When the breaking of the silicon–silicon bond in SiH$_{2}$(OH)-SiH$_{3}$ (a molecular model of silicon) by the F⁻ anion with the NH$_{4}$⁺ cation in water (associative mechanism, not the lowest pathway located, 3 additional explicit waters, preformed etchant complex at 1 mol/L) is calculated with DLPNO-CCSD(T)/CBS//B3LYP-D4 plus ωB97M-V/SMD solvation (remark: this method missed its lab check), the Gibbs free energy of activation ΔG‡ at 25 °C for the greatest climb from the reactants or any previously reached minimum is 65.5 kJ mol⁻¹.
When a nearest-neighbor Al$_{\mathrm{In}}$–Al$_{\mathrm{In}}$ pair in bixbyite In$_{2}$O$_{3}$ (space group No. 206) (charge +1, spin 1/2, on the In site with 6 O at a mean 2.18 Å and the In site with 6 O at a mean 2.19 Å, about C1 symmetry, nucleus: Al with 6 O at 1.88 to 2.13 Å, part of the defect, 1.88 Å from the atom with the most spin) is calculated with HSE06 hybrid DFT, the e²qQ/h of ²⁷Al is -6.24 MHz, the EFG asymmetry parameter η is 0.18, the ∫(ρ↑ − ρ↓) dV over the atom's Voronoi cell is -0.011 electrons, the net s-electron spin within the atom's projector augmented-wave sphere is -0.003 electrons, the atomic p spin population ρ$_{p}$ (PAW sphere) is -0.005 electrons and the d-projected spin magnetization within the atom's PAW sphere is -0.002 electrons.
We ran binary-encounter-Bethe (BEB) theory on G0W0 levels//ωB97X-D3(BJ) on gaseous Te(tBu)Cl (name: (tert-butyl)chlorotellurium) (remark: not checked against measurements) and found that its total electron-impact ionization cross section at 70 eV is 20.7 Å², its total electron-impact ionization cross section at 100 eV is 19.6 Å², its total electron-impact ionization cross section at 200 eV is 14.9 Å², its total electron-impact ionization cross section at 500 eV is 8.48 Å² and its total electron-impact ionization cross section at 1000 eV is 5.07 Å².
We ran r²SCAN on HSE06 geometries on B on N's site next to N on B's site in h-BN (space group P63/mmc) (at the measured lattice, charge -1, spin 1/2, about C1 symmetry, nucleus: B with 3 N at 1.41 to 1.43 Å, 2.37 Å from the atom with the most spin) (remark: this charge is never the stable one) and found that its C$_{Q}$(¹¹B) is 3.75 MHz and its ∫(ρ↑ − ρ↓) dV over the atom's Voronoi cell is 0.033 electrons.